Simulation summary

We ran HSE06 ΔSCF on r2SCAN geometries on an O atom (neighbours Zn at 1.94 Å (which has 4 O), In at 2.05 Å (4 O), In at 2.14 Å (5 O); 2.69 Å from the defect) at an O vacancy holding one H (charge +1; as H on metal; the missing O was bonded to 3 In; nearest metals In at 2.0 Å, In at 2.2 Å, In at 2.3 Å, Ga at 3.2 Å and Zn at 3.6 Å) in InGaZnO$_{4}$ in a low-density amorphous state at 4.75 g/cm³ (remark: not checked against measurements; a learned potential made the glass; without the cell's charged background, about 0.2 eV higher per unit of positive charge) and found that its E$_{B}$(O 1s) − ⟨E$_{B}$(O 1s, defect-free film)⟩ is -0.06 eV.
When C on Si's site next to a vacancy of Si in alpha-quartz SiO2 [P3221] (charge 0, atom: O with 2 O at 1.42 to 1.49 Å, part of the defect) is calculated with PBEsol ΔSCF on r2SCAN geometries (remark: such values missed their lab check; less sure, as charge may have moved towards the hole), the ΔBE(O 1s) vs. defect-free bulk is 2.60 eV.
We ran HSE06 ΔSCF on r2SCAN geometries on an O atom (neighbours In at 2.04 Å (which has 5 O), In at 2.11 Å (6 O), In at 2.12 Å (6 O); 2.55 Å from the defect) at an O vacancy holding one H (charge -1; as H on metal; the missing O was bonded to 1 In and 2 Ga; nearest metals Ga at 1.7 Å, Ga at 1.9 Å, In at 2.0 Å, In at 3.2 Å and Ga at 3.2 Å) in amorphous In-Ga mixed oxide with a molar In-to-Ga ratio of 3:1 (remark: not checked against measurements; a learned potential made the glass; it may ionize in a larger cell; metals trap two of the electrons, and in HSE06 such forms are almost never as stable as charge +1; without the cell's charged background, about 0.2 eV higher per unit of positive charge) and found that its E$_{B}$(O 1s) − ⟨E$_{B}$(O 1s, defect-free film)⟩ is -0.29 eV.
We ran HSE06 ΔSCF on an O atom (bonded to 1 Ga at 1.86 Å and 2 In at 2.15 to 2.34 Å; 2.8 Å from the defect's centre; 1.6 Å into the amorphous InGaZnO4 from the interface) at an O vacancy with added H (charge +1; 0.4 Å into the amorphous SiO2 from the interface) in a stack of amorphous SiO$_{2}$/amorphous InGaZnO$_{4}$ heterostructure (remark: atoms' shifts narrowly missed their lab check; one small model of the interface) and found that its O 1s CLS vs. the same atom with the defect absent is 0.53 eV.
We ran HSE06 ΔSCF on an O atom (bonded to 2 Si at 1.59 to 1.65 Å with an angle of 161°; 0.8 Å into the amorphous SiO2 from the interface) in a stack of amorphous SiO$_{2}$ with an amorphous HfO$_{2}$ overlayer (model #2) (remark: atoms' shifts narrowly missed their lab check; one small model of the interface; includes this model's interface dipole) and found that its oxygen 1s binding energy minus its average over the interior of the amorphous HfO$_{2}$ layer is 1.44 eV.
When an O atom (in C4MoO4; bonded to C and Mo) of reacted Mo(CO)6 (split into C4MoO4 (on Rh) and 2 × CO (on Rh)) on bare Rh(111) (coverage 1.01 per nm²) is calculated with PBEsol ΔSCF on r2SCAN+rVV10 geometries (remark: not checked against measurements; other products may be lower), the chemical shift ΔE$_{b}$ of the O 1s photoelectron line against C-bonded O in Mo hexacarbonyl vapour, on adding the substrate's work function before adsorption is -3.52 eV.
We ran r2SCAN ΔSCF on an oxygen dopant on an arsenic site adjacent to a nitrogen dopant on an arsenic site (O$_{As}$–N$_{As}$) in gallium arsenide (charge +1, atom: O with 3 Ga at 2.01 to 2.02 Å, part of the defect) (remark: such values missed their lab check; one k-point can split like atoms by about 0.3 eV) and found that its O 1s core-level binding energy shift relative to substitutional O on the As site in charge state +1 is -0.03 eV, its initial-state O 1s binding-energy shift with respect to the O_As defect with charge +1 is -0.09 eV and its final-state contribution to the O 1s core-level shift relative to O on the As site in charge state +1 is 0.06 eV.
We ran r2SCAN ΔSCF on an O atom (neighbours In at 2.08 Å (which has 6 O), In at 2.15 Å (4 O), In at 2.15 Å (5 O), In at 2.57 Å (5 O); 3.49 Å from the defect) at an O vacancy (charge 0; the missing O was bonded to 4 In; nearest metals In at 1.9 Å, In at 2.2 Å, In at 2.6 Å, In at 2.7 Å and Zn at 3.2 Å) in amorphous oxide with a metal composition of In:Ga:Zn = 2:1:1 (remark: not checked against measurements; a learned potential made the glass) and found that its E$_{B}$(O 1s) − ⟨E$_{B}$(O 1s, defect-free film)⟩ is -0.04 eV.
When an O atom (bonded to 3 In at 2.07 to 2.18 Å; 2.2 Å from the defect's centre; 4.3 Å into the amorphous InGaZnO4 from the interface) at an O vacancy (charge +2; 5.2 Å into the amorphous InGaZnO4 from the interface) in a stack of amorphous HfO$_{2}$/amorphous InGaZnO$_{4}$ heterostructure is calculated with HSE06 ΔSCF (remark: atoms' shifts narrowly missed their lab check; one small model of the interface; includes a wider rearrangement of the stack; atoms move off their sites), the O 1s chemical shift from the average binding energy in the bulk-like region of the amorphous InGaZnO$_{4}$ in the absence of the defect is -0.24 eV.
When a bismuth dopant on a titanium site (Bi$_{Ti}$) in anatase titanium dioxide [I4$_{1}$/amd] (charge +1, atom: O with 2 Ti at 1.93 to 2.01 Å and 1 Bi at 2.05 Å, 2.0 Å from the defect) is calculated with HSE06 ΔSCF on r2SCAN geometries (remark: such values missed their lab check), the ΔBE(O 1s) vs. defect-free bulk is 0.39 eV.
We ran LAK ΔSCF on r2SCAN geometries on an O atom (neighbours Ga at 1.87 Å (which has 4 O), Zn at 1.97 Å (4 O), Zn at 2.00 Å (4 O), Zn at 2.17 Å (4 O)) in amorphous Ga-Zn mixed oxide with a molar Ga-to-Zn ratio of 1:2 (defect-free, quenched sample 1) (remark: not checked against measurements; a learned potential made the glass) and found that its E$_{B}$(O 1s) − ⟨E$_{B}$(O 1s, defect-free film)⟩ is 0.55 eV.
When an O atom (neighbours Ga at 1.82 Å (which has 4 O), Ga at 1.91 Å (4 O), Ga at 2.06 Å (6 O); 2.67 Å from the defect) at an O vacancy (charge 0; the missing O was bonded to 3 Ga; nearest metals Ga at 1.6 Å, Ga at 1.6 Å, Ga at 2.3 Å, Ga at 3.3 Å and Ga at 3.7 Å) in amorphous Ga-Zn mixed oxide with a molar Ga-to-Zn ratio of 5:1 is calculated with r2SCAN ΔSCF (remark: not checked against measurements; a learned potential made the glass), the E$_{B}$(O 1s) − ⟨E$_{B}$(O 1s, defect-free film)⟩ is -0.10 eV.
We ran r2SCAN ΔSCF on an O atom (bonded to 2 Hf at 1.96 to 1.97 Å with an angle of 132°; 0.8 Å from the defect's centre; 2.8 Å into the amorphous HfO2 from the electrode's outer plane) at an O vacancy (2.1 Å into the amorphous HfO2 from the electrode's outer plane) in a stack of TiN(001)/a-HfO$_{2}$/TiN(001) MIM structure with 5.2 added oxygen atoms per nm² (remark: atoms' shifts narrowly missed their lab check; one small model of the interface; the stack has a lower, rebuilt form; includes a wider rearrangement of the stack; atoms move off their sites) and found that its O 1s CLS vs. the same atom with the defect absent is -0.69 eV.
When an O atom (of a hydroxyl; neighbours Zn at 2.10 Å (which has 4 O), In at 2.25 Å (6 O), In at 2.32 Å (6 O); H at 0.973 Å; 0.97 Å from the defect) at interstitial H (charge +1; as a hydroxyl; nearest metals Zn at 2.3 Å, Zn at 2.5 Å, In at 2.5 Å, In at 2.7 Å and In at 2.9 Å) in amorphous oxide with a metal composition of In:Ga:Zn = 5:1:6 is calculated with HSE06 ΔSCF on r2SCAN geometries (remark: a learned potential made the glass; without the cell's charged background, about 0.2 eV higher per unit of positive charge), the E$_{B}$(O 1s) − ⟨E$_{B}$(O 1s, defect-free film)⟩ is 1.62 eV.
When an O atom (bonded to 3 Al at 1.78 to 1.94 Å; 6.0 Å into the amorphous Al2O3 from the interface) in a stack of Al$_{2}$O$_{3}$-covered, indium-terminated InP(001) is calculated with HSE06 ΔSCF (remark: atoms' shifts narrowly missed their lab check; one small model of the interface), the oxygen 1s binding energy minus its average over the interior of the amorphous Al$_{2}$O$_{3}$ layer is 0.61 eV.
We ran LAK ΔSCF on r2SCAN geometries on an O atom (neighbours Zn at 1.95 Å (which has 4 O), Zn at 1.97 Å (4 O), In at 2.17 Å (6 O), In at 2.19 Å (5 O); 2.5 Å from the defect) at interstitial H (charge -1; as H on metal; nearest metals Zn at 1.8 Å, Zn at 1.9 Å, In at 2.1 Å, Zn at 2.9 Å and Zn at 3.0 Å) in amorphous In-Zn oxide (In:Zn = 1:3) (remark: not checked against measurements; a learned potential made the glass; usually not the lowest form at this charge; without the cell's charged background, about 0.2 eV higher per unit of positive charge) and found that its E$_{B}$(O 1s) − ⟨E$_{B}$(O 1s, defect-free film)⟩ is -0.40 eV.
When an O atom (neighbours Zn at 1.96 Å (which has 4 O), In at 2.10 Å (5 O), Ga at 2.14 Å (5 O), In at 2.16 Å (6 O)) in amorphous oxide with a metal composition of In:Ga:Zn = 1:2:1 (defect-free, quenched sample 2) is calculated with r2SCAN ΔSCF (remark: not checked against measurements; a learned potential made the glass), the E$_{B}$(O 1s) − ⟨E$_{B}$(O 1s, defect-free film)⟩ is -0.10 eV.
We ran r2SCAN ΔSCF on r2SCAN+rVV10 geometries on an O atom (bonded to C, and to 2 Ru of the surface) of intact adsorbed butanal on Ru(0001) (clean surface) (coverage 0.99 per nm²) (remark: not checked against measurements) and found that its core-level O 1s binding-energy shift (relative to O bonded to C in gaseous butanal, after adding the adsorbate-free surface's work function) is -2.28 eV, its initial-state part of the O 1s shift (relative to O bonded to C in gaseous butanal, after adding the adsorbate-free surface's work function) is 2.07 eV and its final-state (screening) part of the O 1s shift (relative to O bonded to C in gaseous butanal, after adding the adsorbate-free surface's work function) is -4.35 eV.
When an O atom (bonded to 2 Si at 1.62 to 1.67 Å with an angle of 144°; 3.0 Å from the defect's centre; 1.0 Å into the amorphous SiO2 from the Si/SiO2 interface at the channel's upper face) at a Si dangling bond (backed by three Si) (charge 0; spin moment 1 μB; 0.8 Å into the Si from the Si/SiO2 interface at the channel's upper face) in a stack of HfO2/SiO2 on Si(001) (model 2) is calculated with HSE06 ΔSCF (remark: atoms' shifts narrowly missed their lab check; one small model of the interface; the mean of any spin-split line), the O 1s CLS vs. the same atom with the defect absent is -0.03 eV.
We ran HSE06 ΔSCF on r2SCAN geometries on N on O's site next to a vacancy of La in hexagonal La2O3 [P-3m1] (charge +2, on the O site with 4 La at 2.37 to 2.45 Å, atom: O with 3 La at 2.28 to 2.32 Å, 2.5 Å from the defect) (remark: such values missed their lab check) and found that its oxygen 1s core-electron binding energy minus its value at the same site in the defect-free lattice is -0.35 eV and its O 1s core-level shift with respect to the site-averaged pristine bulk value is -0.22 eV.
When a random atom in amorphous Ga2O3 (defect-free) is calculated with HSE06 ΔSCF on r2SCAN geometries (remark: not checked against measurements; a learned potential made the glass), the avg. ΔBE(O 1s) (32 sites, vs. mean O BE of the defect-free film) is -0.02 eV, the minimum ΔE$_{B}$(O 1s) over 32 sites, referenced to the mean for O in the defect-free film is -1.11 eV, the maximum ΔE$_{B}$(O 1s) over 32 sites, referenced to the mean for O in the defect-free film is 0.56 eV, the O 1s ΔBE spread (1σ over 32 sites) is 0.41 eV, the mean O 1s binding energy of the 28 sites bound to 3 Ga minus that of all O atoms in the defect-free film is -0.02 eV and the mean O 1s binding energy of the 4 sites bound to 4 Ga minus that of all O atoms in the defect-free film is -0.03 eV.
When an O atom (bonded to 1 P at 1.61 Å and 1 Si at 1.61 Å with an angle of 173°; bonded to the added P; 3.8 Å into the amorphous SiO2 from the interface) at a Si dangling bond (backed by three O) with P in place of the Si (charge 0; 3.1 Å into the amorphous SiO2 from the interface) in a stack of SiO$_{2}$ on (001)-oriented Si is calculated with HSE06 ΔSCF (remark: atoms' shifts narrowly missed their lab check; one small model of the interface), the O 1s CLS vs. the same atom with the defect absent is 0.01 eV.
When an O atom (neighbours Ga at 1.90 Å (which has 5 O), Ga at 2.01 Å (5 O), In at 2.17 Å (6 O), Ga at 2.19 Å (5 O); 2.4 Å from the defect) at an O vacancy (charge +2; the missing O was bonded to 1 In and 2 Ga; nearest metals In at 2.1 Å, Ga at 2.3 Å, Ga at 2.5 Å, Ga at 2.6 Å and Ga at 3.5 Å) in amorphous oxide with a metal composition of In:Ga:Zn = 2:3:1 is calculated with r2SCAN ΔSCF (remark: not checked against measurements; a learned potential made the glass; without the cell's charged background, about 0.2 eV higher per unit of positive charge), the E$_{B}$(O 1s) − ⟨E$_{B}$(O 1s, defect-free film)⟩ is 0.01 eV.
When an O atom (bonded to C; one of 2 alike) of intact adsorbed CoCp(CO)2 on clean NiSi(010) (Pnma setting, b the shortest axis) (coverage 0.89 per nm²) is calculated with r2SCAN ΔSCF on r2SCAN+rVV10 geometries (remark: not checked against measurements; the thin slab distorts; the surface is metastable, as it has a lower form; partly dissociated, with a bond stretched by over 18%; a bond of the surface opens), the core-level O 1s binding-energy shift (relative to O bonded to C in gaseous CoCp(CO)2, after adding the adsorbate-free surface's work function) is -2.92 eV, the initial-state part of the O 1s shift (relative to O bonded to C in gaseous CoCp(CO)2, after adding the adsorbate-free surface's work function) is -0.07 eV and the final-state (screening) part of the O 1s shift (relative to O bonded to C in gaseous CoCp(CO)2, after adding the adsorbate-free surface's work function) is -2.85 eV.
When an O atom (bonded to 2 Si at 1.65 Å with an angle of 113°; 1.6 Å into the amorphous SiO2 from the interface) in a stack of o-Hf$_{0.5}$Zr$_{0.5}$O$_{2}$(100) on a-SiO$_{2}$ is calculated with PBEsol ΔSCF on HSE06 geometries (remark: atoms' shifts narrowly missed their lab check; one small model of the interface; the alloy is an ordered stand-in; includes this model's interface dipole), the O 1s binding energy minus its mean value inside the orthorhombic Hf$_{0.5}$Zr$_{0.5}$O$_{2}$ is 1.48 eV, the initial-state part of the O 1s shift (relative to the mean line inside the orthorhombic Hf0.5Zr0.5O2) is 0.23 eV and the final-state (screening) part of the O 1s shift (relative to the mean line inside the orthorhombic Hf0.5Zr0.5O2) is 1.25 eV.
We ran LAK ΔSCF on r2SCAN geometries on an O atom (bonded to 2 Hf at 2.13 to 2.18 Å and 2 Zr at 2.25 to 2.30 Å; 4.1 Å into the orthorhombic Hf0.5Zr0.5O2 from the electrode's outer plane that the polarization points towards) in a stack of metal–insulator–metal stack of o-Hf$_{0.5}$Zr$_{0.5}$O$_{2}$ and two W(001) contacts, enriched in oxygen by 6.0 atoms per nm² (remark: atoms' shifts narrowly missed their lab check; one small model of the interface; the stack has a lower, rebuilt form; the shift's zero is unsure by a few tenths of an eV) and found that its O 1s XPS chemical shift referenced to the mean line of atoms 3 to 5.5 Å from the metal in orthorhombic Hf$_{0.5}$Zr$_{0.5}$O$_{2}$ is -0.03 eV.
When an O atom (in C12H27HfO3; bonded to C and Hf; accepting an H bond from N; one of 3 alike) of the adsorbed product of the step N-H* + Hf(OtBu)4 → N-Hf(OtBu)3* + tBuOH on β-Si$_{3}$N$_{4}$(0001) slab terminated by 6.0 NH$_{2}$ and 6.0 NH per square nanometer of surface (coverage 0.67 per nm²) is calculated with HSE06 ΔSCF on r2SCAN+rVV10 geometries (remark: not checked against measurements; the product may have lower forms), the core-level O 1s binding-energy shift (relative to O bonded to C and Hf in gaseous Hf(OtBu)4) is -1.34 eV.
We ran r2SCAN ΔSCF on HSE06 geometries on an O atom (bonded to 2 Si at 1.61 to 1.63 Å with an angle of 126°; 3.3 Å from the defect's centre; 5.4 Å into the amorphous Si4O5N2 from the interface) at a Si dangling bond (backed by two N and one O) with added F (charge 0; 2.4 Å into the amorphous Si4O5N2 from the interface) in a stack of Si$_{4}$O$_{5}$N$_{2}$ on (001)-oriented Si (remark: atoms' shifts narrowly missed their lab check; one small model of the interface) and found that its O 1s CLS vs. the same atom with the defect absent is -0.10 eV.
We ran r2SCAN ΔSCF on an O atom (bonded to 3 W at 2.05 to 2.19 Å and 1 Hf at 2.06 Å; 1.3 Å outside the electrode's outer plane) in a stack of monoclinic HfO2(010) between W(110) electrodes (remark: atoms' shifts narrowly missed their lab check; one small model of the interface; the shift's zero is unsure by a few tenths of an eV) and found that its ΔE$_{B}$(O 1s) relative to the m-HfO$_{2}$(010) average taken 3–5.5 Å from the metal electrode is 0.29 eV.
When an O atom (in C2F3O2; bonded to C; accepting an H bond from O) of reacted CF3COOH (split into C2F3O2 (on Al) and H (on O)) on clean (0001) face of Al$_{2}$O$_{3}$ in the alpha phase (coverage 0.73 per nm²) is calculated with r2SCAN ΔSCF on r2SCAN+rVV10 geometries (remark: not checked against measurements; other products may be lower; less sure, as electrons probably drifted into a level that the hole pulls down), the O 1s binding energy minus that of O bonded to C in gaseous CF$_{3}$COOH is -2.06 eV and the core-hole screening part of the O 1s CLS relative to O bonded to C in an isolated CF$_{3}$COOH molecule is -1.39 eV.
We ran LAK ΔSCF on r2SCAN geometries on an O atom (neighbours Ga at 1.94 Å (which has 4 O), In at 2.14 Å (5 O), In at 2.16 Å (6 O), In at 2.25 Å (6 O); 3.78 Å from the defect) at interstitial H (charge -1; as H on metal; nearest metals In at 1.9 Å, Ga at 2.0 Å, Ga at 2.1 Å, Ga at 2.8 Å and Zn at 3.4 Å) in amorphous oxide with a metal composition of In:Ga:Zn = 4:2:3 (remark: not checked against measurements; a learned potential made the glass; usually not the lowest form at this charge; without the cell's charged background, about 0.2 eV higher per unit of positive charge) and found that its E$_{B}$(O 1s) − ⟨E$_{B}$(O 1s, defect-free film)⟩ is -0.36 eV.
When an O atom (bonded to H and C) of intact adsorbed acetic acid on bare Cu(111) (coverage 1.14 per nm²) is calculated with r2SCAN ΔSCF on r2SCAN+rVV10 geometries (remark: not checked against measurements), the ΔBE(O 1s) vs. O bonded to H and C in AcOH(g), bare-surface work function added is -1.76 eV, the initial-state part of the O 1s shift (relative to O bonded to H and C in gaseous AcOH, after adding the adsorbate-free surface's work function) is 1.21 eV and the final-state (screening) part of the O 1s shift (relative to O bonded to H and C in gaseous AcOH, after adding the adsorbate-free surface's work function) is -2.97 eV.